First-principles data

| formula | symmetry | system | theory | remark | result | expt. |
|---|---|---|---|---|---|---|
| SrBi2O4 | - | sheet | HSEsol | - | CBM depth below vacuum 1.79 eV | - |
| fcc copper | - | (1 1 0)-oriented surface, 7.5 Å film | DFT-PBEsol | - | average DOS within approximately ±0.2 eV of the Fermi level 0.322 states/eV per atom | - |
| SnGeSi₁₄ | Cm, No. 8 | - | PBE+rVV10L | doubtful: it includes the strain energy of another functional's geometry | enthalpy of formation 0.05 eV per atom | - |
| Si | I41/amd | neutral Si vacancy, under +1% of biaxial strain in the (001) plane, 32-atom cell, from the pure elements | DFT-PBE | - | defect formation enthalpy ΔHf 3.78 eV | Si (Fd-3m): vacancy formation energy 3.6 eV (error 0.5 eV) |
| α-Ta2C | P-3m1 | neutral Ta vacancy, 27-atom cell, C-rich | r2SCAN+rVV10 | doubtful: it includes the strain energy of another functional's geometry | defect formation enthalpy ΔHf 4.35 eV | - |
| barium calcium zirconium oxide BaCaZr₂O₆ | Imm2, No. 44 | (1 0 0)-oriented surface, 8.8 Å film | DFT-PBEsol | - | surface energy γ 1.20 J m-2 | - |
| TiW2 | Fmmm | (001) surface, 20.0 Å film | DFT-PBEsol | - | average nearest-neighbor distance 2.682 Å; vertical distance between the film's topmost and bottommost nuclei 17.65 Å; shortest nearest-neighbor distance 2.650 Å | - |
| Zn₄S₃Se | Cm, No. 8 | (0 1 0)-oriented surface, 9.8 Å film | r2SCAN+rVV10 | - | ionization potential 6.25 eV | - |
| AlBAs₂ | R3m, No. 160 | C substitutional on As (next to 1 B), 1 in 14 | SCAN | doubtful: it includes the strain energy of another functional's geometry | substitution energy E_sub 0.07 eV | - |
| stishovite (silicon(IV) oxide) | P4₂/mnm, No. 136 | - | DFT (r2SCAN) | - | me* 0.44 mₑ | SiO2 (amorphous): electron mass 0.5 m_e (film, tunnelling effective mass, thermally grown thin oxide, Fowler-Nordheim tunnelling) |
| MgZnO2 | P3m1 | Ag substituting for Mg (site 3 of 3), 11.1% Ag | PBEsol+D3(BJ) | - | total spin moment per cell 1 Bohr magnetons; largest atomic spin magnetic moment 0.312 Bohr magnetons | - |
| Heusler LiAg₂Sn | - | (1 1 0)-oriented surface, 6.9 Å film | PBE+D2 | - | workfunction 4.17 eV | - |
| sodium titanium molybdenum oxide Na₂TiMoO₆ | R3, No. 146 | - | GW (G0W0@PBEsol) | - | calculated band-gap energy 3.31 eV | - |
| fluorite-type cobalt disilicide | Fm3̄m, No. 225 | (1 1 0)-oriented surface, 5.6 Å film | DFT-PBEsol | - | surface energy γ 1.96 J m-2 | - |
| Al₄PAs₂Sb | P4̄2m, No. 111 | neutral As-on-P antisite defect, 64-atom cell, from the pure elements | PET-MAD-S 1.6+D3(BJ) (machine-learned potential) | - | defect formation enthalpy ΔHf 0.12 eV | - |
| PdNiGeSi | P21/m | (010) surface, 5.2 Å film | AM05 | - | workfunction 4.44 eV | - |
| SnGeBi₄Te₈ | C2/m, No. 12 | two-dimensional structure, 2 layers | PBE0@PBE | - | calculated band-gap energy 1.41 eV | - |
| elemental selenium | P3₁21, No. 152 | substitutional Br, 1 in 27 | PBE+D3(BJ) | - | calculated largest eigenvalue gap in the neighborhood of the Fermi level 0.226 eV; calculated electronic gap between occupied and empty levels 0.000 eV | undoped Se (gray, helical chains, P3121): band gap 1.84 eV |
| Cd4Zn2SSe5 | P3m1 | Mg substituting for Zn (site 2 of 2), 1 in 6 | DFT (r2SCAN) | - | substitution energy E_sub -1.38 eV | - |
| iridium nickel silicide Ir₂NiSi₆ | Immm, No. 71 | - | PET-OMat-S (machine-learned potential) | - | enthalpy of formation -0.46 eV per atom | - |
| Sn₄SeS₇ | P3m1, No. 156 | - | optB86b-vdW | doubtful: it includes the strain energy of another functional's geometry | enthalpy of formation -0.52 eV per atom | - |
| Sb₄S₃Te₃ | Cm, No. 8 | - | PET-MAD-S 1.6+D3(BJ) (machine-learned potential) | without LO-TO splitting | highest Γ-point phonon frequency 259 cm⁻¹ | - |
| intermetallic ZnIn₃Al₆ | P1, No. 1 | - | MACE-MPA-0 (machine-learned potential) | - | enthalpy of formation 0.10 eV per atom | - |
| PtNiGeSi | Pmc2₁, No. 26 | (0 1 0)-oriented surface, 6.0 Å film | DFT-PBEsol | - | density of states at the Fermi level 0.536 states/eV per atom | - |